| Crystal | Case | Method | Remark | Result |
|---|---|---|---|---|
| Pca2₁ HfO2 with 6.25% Si on the cation sites | (111) film at +1% biaxial strain, one quasi-random Hf30Si2O64 cell, single domain, axis 1 the long one and 3 along the polarization as counted from fluorite | r²SCAN+rVV10 | - | e33^clamped-ion 0.49 C m⁻²; e33, ionic part -2.72 C m⁻²; frozen-ion elastic constant C33 460 GPa |
| vanadium on Mo's site in free-standing monolayer MoS2 (2H) under 4% biaxial tension | - | rev-vdW-DF2 | a lower bound, as the guest's own compounds aren't counted; not checked against measurements | neutral defect formation energy (Mo-rich, V from bcc V) 0.05 eV; neutral defect formation energy (S-rich, V from bcc V) -2.49 eV |
| the aqueous cleavage of the Si-O bond of SiF3-OSiH3 (a cluster model of SiO2) by F⁻ | 3 further explicit waters, etchant at 1 mol/L, associative path | DLPNO-CCSD(T)/CBS//B3LYP-D4 plus ωB97M-V/SMD solvation | this method missed its lab check | complexation free energy at 25 °C (reactant complex minus separated reactants) 52.8 kJ mol⁻¹; Gibbs free energy at 25 °C of adduct intermediate Int1 referenced to the infinitely separated reactants -27.1 kJ mol⁻¹; Gibbs free energy of TS2 (Si–O bond formation) relative to the separated reactants at 25 °C -6.6 kJ mol⁻¹; Gibbs free energy of the second intermediate (adduct) relative to the separated reactants at 25 °C -17.6 kJ mol⁻¹; ΔG(separated reactants → TS3) at 25 °C with 3 H transfers in TS3 29.0 kJ mol⁻¹; ΔG(separated reactants → adduct IM3) at 25 °C 6.1 kJ mol⁻¹ |
| the gas-phase ion-pair formation e⁻ + SeCl3 → SeCl2⁺ + Cl⁻ + e⁻ | - | B2GP-PLYP-D3(BJ)//ωB97X-D3(BJ) | not checked against measurements | reaction threshold energy from thermochemistry at 0 K 6.75 eV |